First-principles data

LDA predicts that WCrN<sub>2</sub>(110) surface [I4mm, no. 107] (5.9-Å-thick slab) (remark: doubtful: it includes the strain energy of another functional's geometry) has a surface energy of 2.1 J/m^2.
PBEsol gives TiNbCu<sub>4</sub>(110) surface [Amm2, no. 38] (7.7-Å-thick slab) a surface energy of 2.2 J/m^2.